r2SCAN+rVV10 run on CeLiTeSe (R3m) finished: shortest Ce–Se distance = 2.96 Å, shortest Li–Te distance = 2.97 Å
r2SCAN+rVV10 run on C19H20INO3 (P1) finished: shortest H–O distance = 0.98 Å, shortest C–H distance = 1.08 Å, shortest C–O distance = 1.35 Å, C–C nearest-neighbor distance = 1.36 Å, shortest C–N distance = 1.36 Å, shortest H–I distance = 2.62 Å
DFT (r2SCAN) run on Y2RuIrAl (Imm2) finished: shortest Ru–Al distance = 2.52 Å, shortest Ir–Al distance = 2.54 Å, shortest Y–Ir distance = 2.97 Å
DFT (r2SCAN) run on Cr₃NiB₃ (chromium nickel boride) (Cmcm) finished: B–B nearest-neighbor distance = 1.76 Å, shortest Ni–B distance = 2.00 Å, shortest Cr–B distance = 2.16 Å
DFT (r2SCAN) run on CoUSe₃ (cobalt uranium selenide) (Pnma) finished: shortest Co–Se distance = 2.44 Å, shortest U–Se distance = 2.82 Å
DFT (r2SCAN) run on La₂IrPd₃Si₄ (lanthanum iridium palladium silicide) (P4̄m2) finished: shortest Ir–Si distance = 2.46 Å, shortest Pd–Si distance = 2.46 Å, shortest La–Pd distance = 3.24 Å
r2SCAN+U+rVV10 run on N₂H₈MnSO₄F₃ (P2₁/c) finished: shortest N–H distance = 1.02 Å, shortest S–O distance = 1.46 Å, shortest Mn–F distance = 1.80 Å, shortest H–F distance = 1.91 Å
r2SCAN+U+rVV10 run on CuSiF₆·4H₂O (P2₁/c) finished: shortest H–O distance = 0.97 Å, shortest H–F distance = 1.61 Å, shortest Si–F distance = 1.69 Å, shortest Cu–O distance = 1.97 Å
DFT (r2SCAN) run on YbMg2FeH8 (P-3m1) finished: shortest Fe–H distance = 1.56 Å, shortest Mg–H distance = 1.90 Å, shortest Yb–H distance = 2.43 Å
DFT (r2SCAN) run on Mn-Ir compound MnIr₃ (I4/mmm) finished: Ir–Ir nearest-neighbor distance = 2.69 Å, shortest Mn–Ir distance = 2.69 Å
DFT (r2SCAN) run on Pd-Zn-In compound PdZn₂In (P6₃/mmc) finished: shortest Pd–Zn distance = 2.57 Å, shortest Pd–In distance = 2.60 Å
DFT (r2SCAN) run on Ni₂P (nickel phosphide) (Fm3̄m) finished: shortest Ni–P distance = 2.25 Å
r2SCAN+rVV10 run on ZnAg₂SeBr₂ (Cmc2₁) finished: shortest Zn–Se distance = 2.37 Å, shortest Zn–Br distance = 2.49 Å, shortest Ag–Se distance = 2.54 Å
r2SCAN+rVV10 run on Ta₂IrS₆ (tantalum iridium sulfide) (C2/m) finished: shortest Ta–S distance = 2.36 Å, shortest Ir–S distance = 2.40 Å
r2SCAN+rVV10 run on RbRuCl6 (R-3m) finished: shortest Ru–Cl distance = 2.30 Å, shortest Rb–Cl distance = 3.41 Å
DFT (r2SCAN) run on double perovskite ZrMgLa₂O₆ finished: shortest Zr–O distance = 2.09 Å, shortest Mg–O distance = 2.10 Å, shortest La–O distance = 2.39 Å